Zn4InFeO7 (P63/mmc): theory against experiment

### Lattice constant c
| source | value | notes |
|---|---|---|
| PBE+U | 33.48 Å | calculated |
| expt. | 32.99 Å | (1,4)-type |

### Lattice constant a
| source | value | notes |
|---|---|---|
| PBE+U | 3.342 Å | calculated |
| expt. | 3.294 Å | (1,4)-type |